With r2SCAN+rVV10, we obtain for the reaction O-H* + MoOCl4 → O-MoOCl3* + HCl at a full inhibitor layer of (dimethylamino)trimethylsilane (bound by SiMe3(NMe2) + H* → SiC3H9* + C2H7N; 2.8 per nm²) on a-SiO₂ (4.1 OH/nm²) (1.45 nm² periodic slab model) (remark: one patch of a glass that a learned potential made; the slab has a lower form) a partial charge of the reacting O atom at the transition state from Bader analysis of -1.42 e, a partial charge of the reacting H atom at the transition state from Bader analysis of 0.58 e, a partial charge of the reacting Mo atom at the transition state from Bader analysis of 2.40 e and a partial charge of the reacting Cl atom at the transition state from Bader analysis of -0.59 e.